The reaction Al-O-H* + SiMe3(NMe2) → Al-O-SiMe3* + HNMe2 (next cycle's ligand exchange; following O-H* + AlMe3 → O-AlMe2* + CH4 and then O-AlMe2* + H2O → O-AlMe(OH)* + CH4 and then O-AlMe(OH)* + H2O → O-Al(OH)2* + CH4; the grafted Al is bonded to one O and one OH of the surface) on α-cristobalite SiO2(101) with 4.9 single silanols per nm² (1.63 nm² cell) was studied in r²SCAN+rVV10 (remark: the starting surface has a lower form), where its vacuum-aligned highest occupied eigenvalue of the initial slab equals -7.56 eV, its slab LUMO energy relative to vacuum before the reaction step equals -1.39 eV, its slab HOMO energy vs. vacuum after reaction (any gas-phase product removed) equals -7.02 eV and its lowest unoccupied energy level of the product slab with respect to vacuum, without any gaseous by-product equals -1.63 eV. Within r²SCAN+rVV10, the etch step (*GeH)(*Si)2Si(OH) + HF(g) + H2O(g) → (*GeH)(*Si)SiF(OH) + *SiH + H2O(g) (HF breaking the Si-Si back bond, with H2O as the proton's relay) on (OH + H)/Si₀.₅Ge₀.₅(100) (one Si–OH and one Ge–H per dimer, alternate sides of the row) (at the Si that starts bonded to O at 1.66, Si at 2.35, Si at 2.36 and Ge at 2.47 Å, whose 2.35 Å bond breaks, 1.22 nm² cell) (remark: its k-points omit Γ, so the gap may be too wide; one random arrangement of the alloy) is found to have a pre-reaction highest occupied energy level of the slab with respect to vacuum of -4.73 eV and a lowest unoccupied level of the slab relative to the vacuum level before reaction of -3.24 eV.